Simulation summary

According to r2SCAN meta-GGA, Ba2Pd6ZnAs [C2/m] has an imaginary part of the interband dielectric function at 3 eV of 11 and an imaginary part of the interband dielectric function at 5 eV of 4.7.
According to r2SCAN meta-GGA, NiCrV6 [Cmmm] has an imaginary part of the interband dielectric function at 0.5 eV of 144, an imaginary part of the interband dielectric function at 0.75 eV of 103, an imaginary part of the interband dielectric function at 1 eV of 62, an imaginary part of the interband dielectric function at 1.25 eV of 44, an imaginary part of the interband dielectric function at 1.5 eV of 35 and an imaginary part of the interband dielectric function at 2 eV of 28.
According to r2SCAN meta-GGA, SnNi4Sr2Ge3 [P-4m2] has an imaginary part of the interband dielectric function at 3 eV of 7.5 and an imaginary part of the interband dielectric function at 5 eV of 6.4.
At the r2SCAN meta-GGA level, Ti2V2C3 [C2/m] shows an imaginary part of the interband dielectric function at 0.5 eV of 62, an imaginary part of the interband dielectric function at 0.75 eV of 45, an imaginary part of the interband dielectric function at 1 eV of 37, an imaginary part of the interband dielectric function at 1.25 eV of 30, an imaginary part of the interband dielectric function at 1.5 eV of 24 and an imaginary part of the interband dielectric function at 2 eV of 17.